Task: estimate the DFT-r2SCAN result for YPd₂Au₈ (space group C2/m).
Answer: N(E) within ~0.4 eV of EF 0.368 states/eV per atom

Q: What does mBEEF give for neutral V_Te (next to 1 Mo and 2 Ta) in TaMo₃Se₆Te₂ (space group Cm) (cell size N_atoms = 24) (remark: doubtful: the average over energy may be far from the value at the Fermi level itself, and can even change the other way)?
A: The N(E) within ~0.4 eV of EF is 0.177 states/eV per atom.

Q: What does optB88-vdW give for a (0 0 1)-oriented ZrPdIn₂ surface (space group Cmcm) (10.4 Å thin film)?
A: The N(E) within ~0.2 eV of EF is 0.659 states/eV per atom.

Task: estimate the DFT-PBEsol result for Au_Pd in a sheet of PdGeS₃ (sublattice concentration 1/4) (remark: doubtful).
Answer: work function φ 4.93 eV